Cl6 Cr1 Li1 Rb1 (C2, no. 5); r2SCAN+U+rVV10; hole effective density of states (Nv) at 300 K: 2.6e+20 per cm³; valence-band separation Ev1 − Ev2 within the VBM spin channel: 0.03 eV; energy distance to the opposite-spin VBM: 0.13 eV